formula & symmetry & system & theory & result \\
\hline
ordered Ba$_{0.2}$Sr$_{0.8}$O & C2/m, no. 12 & (101)-oriented surface, top layer BaSr$_4$O$_5$, then BaSr$_4$O$_5$, from the bulk band edges & HSE06 hybrid DFT & ionization potential (IP) 4.50 eV \\
SmBrClF & R3m & - & r2SCAN+rVV10 & bulk interlayer spacing 6.71 Å; minimum interatomic separation between neighbouring layers 3.80 Å \\
LaSeCl & Pnma & (101) surface, ending in Cl over La & r2SCAN+rVV10 & outward displacement of the outermost Cl atoms relative to the slab centre 0.11 Å \\
LaRh$_3$Si$_2$ & P6/mmm, no. 191 & (10$\bar{1}$0)-oriented surface, top layer Si, then 2 Rh and, on the other side, top layer LaRh, then Si & r2SCAN meta-GGA & average surface energy of the two slab faces 1.98 J m-2; average of the principal surface stresses (mean of both faces, tension positive) 1.7 N/m \\